DFT results

## Si₂CGe [Pmn2₁], neutral Si on the C site (Si_{C}), 32-atom cell
GFN1-xTB (tight binding) results
D(E) averaged from about 0.4 eV below to about 0.4 eV above EF: 0.159 states/eV per atom

## lacunar spinel GaTa₄Se₈, neutral Se vacancy defect (Vac_{Se}) (4-fold site), 26-atom cell
LDA results
remark: doubtful
D(E) averaged from about 0.4 eV below to about 0.4 eV above EF: 0.358 states/eV per atom

## dititanium carbide [I4₁/amd]
AM05 results
D(E) averaged from about 0.4 eV below to about 0.4 eV above EF: 0.726 states/eV per atom

## Be4ReGa [F-43m], Cd substituting for Ga, 1 in 4
PBE results
D(E) averaged from about 0.4 eV below to about 0.4 eV above EF: 0.465 states/eV per atom

## Cr3Ga [Pm-3n]
RPBE results
D(E) averaged from about 0.4 eV below to about 0.4 eV above EF: 0.648 states/eV per atom

## ordered TiGe₀.₅Si₁.₅ [C222]
r²SCAN results
D(E) averaged from about 0.4 eV below to about 0.4 eV above EF: 0.327 states/eV per atom

## ZrFe₆SiGe₅ [P6̄m2]
LDA results
D(E) averaged from about 0.4 eV below to about 0.4 eV above EF: 1.016 states/eV per atom
spin polarization around the Fermi energy: -43.45 %
max. atomic spin moment ms: 1.164 μB

## delta-tungsten mononitride [P6̄m2], neutral W vacancy defect (Vac_{W}), 36-atom cell
r²SCAN results
D(E) averaged from about 0.4 eV below to about 0.4 eV above EF: 0.415 states/eV per atom

## CaF2-type platinum dialuminide, Ge on the Al site (Ge_{Al}), 1 in 16
PBE results
D(E) averaged from about 0.4 eV below to about 0.4 eV above EF: 0.379 states/eV per atom

## Ca₄AlBi [P4mm], Na on the Ca site (Na_{Ca}) (5-fold site), 1 in 16
LAK results
D(E) averaged from about 0.4 eV below to about 0.4 eV above EF: 0.512 states/eV per atom

## Nb4TaC5 [Amm2]
LDA results
D(E) averaged from about 0.4 eV below to about 0.4 eV above EF: 0.765 states/eV per atom

## TaWMo₂S₈ [P6̄m2], neutral S vacancy defect (Vac_{S}) (site 4 of 4), 36-atom cell
LDA results
remark: doubtful
D(E) averaged from about 0.4 eV below to about 0.4 eV above EF: 0.214 states/eV per atom